Calculated properties

cubic Ca2SiO4 (space group Fd-3m); HSE06; computed bandgap energy 4.0 eV
monoclinic LaSbO4 (space group P2_1/c); HSE06; computed bandgap energy 5.0 eV
Ag8Hg3Sn4WSe16 (space group P1), (-111) surface; r²SCAN+rVV10; surface formation energy 0.3 J/m^2
rhombohedral Sc5Hf3N8 (space group R-3m); r2SCAN; elongation of the equilibrium crystal habit 1; equilibrium morphology flatness 1; area fraction of the dominant facet family in the Wulff shape 100 %; weighted surface energy of the Wulff shape 1.563 J/m^2; 5 nm particle formation energy -1.987 eV per atom; sphericity of the Wulff shape 0.81
YSb3S6 (space group P21/m); G0W0@r²SCAN (with r²SCAN's spin-orbit coupling added); computed smallest direct gap from G0W0 with spin-orbit coupling 1.64 eV; lowest direct bandgap relative to the fundamental bandgap (one-shot GW with spin-orbit interaction) 0.00 eV
tetragonal Ho5BeS4 (space group I4/m); r²SCAN+rVV10; elongation of the equilibrium crystal habit 1.06; equilibrium morphology flatness 1; weighted surface energy of the Wulff shape 1.04 J/m^2; 5 nm particle formation energy -1.692 eV per atom; sphericity of the Wulff shape 0.84
trigonal Sc9Al3O2 (space group P-3m1); r2SCAN; heat of formation -1.2 eV per atom
Cu6Au (space group R-3m), (10-17) surface; r2SCAN (remark: on (10−17), next to Cu); DFT-r2SCAN reaction barrier for H2O dissociation from the adsorbed molecular precursor 0.95 eV; dissociative adsorption barrier of gas-phase H2O (r2SCAN) 0.53 eV; E_ads(dissociated H2O, adjacent fragments, r2SCAN) -0.49 eV; H2O dissociation TS energy (r2SCAN) 0.525 eV